Computed values

* 4H-silicon carbide, neutral silicon-site vacancy, Si-rich conditions: DFT (r2SCAN) E_form 7.61 eV
* NiS2O7 (space group P21/c): r2SCAN+U net magnetic moment μ 0.00 μ_B/atom
* Ga₄HfTiW (space group I4̄m2): DFT (r2SCAN) E_f -0.36 eV/atom
* Po₃Zr (space group P2₁/m), (001) face: r2SCAN+D4 surface energy per unit area 0.15 J/m2
* Ag2Ru2O7 (space group Imma): DFT (r2SCAN) calculated density 6.85 g cm⁻³, atomization energy per atom 4.21 eV/atom, electronic DOS g(EF) 0.38 per eV per atom
* Mg₁₂Ni₅O₂₁Ti₂ (space group C2): DFT (r2SCAN) (remark: the magnetic order is undecided) net magnetic moment μ 0.05 μ_B/atom
* Al₂Fe₃Si₄ (space group Cmcm), (131) face, spin polarization neglected: DFT (r2SCAN) surface energy per unit area 2.14 J/m2
* Ge₃RhSr (space group Cmmm), (131) face: DFT (r2SCAN) r2SCAN molecular adsorption energy of H₂ -0.46 eV